CH3C(O)O adsorbed on Pt(111) by rev-vdW-DF2 => shortest bond from adsorbate O to surface Pt 2.10 Å, longest C-H bond length within the adsorbate 1.10 Å, C-C bond length within the adsorbate 1.51 Å, C-O bond length within the adsorbate 1.27 Å